Q³ α-cristobalite SiO2(101) surface (4.9 SiOH nm⁻²), band of the O-H stretch of hydrogen-bonded OH bonded to Si (one mode per cell) at the reacting site after the step O-H* + HfCp2Cl2 → O-Hf(C5H5)2Cl* + HCl, supercell cross-section 1.6 nm² by r2SCAN+rVV10 (remark: such values missed their lab check in r2SCAN+rVV10; the product may have lower forms) -> ν̃_harm 3558 1/cm, harmonic wavenumber after deuteration (H → D) 2592 1/cm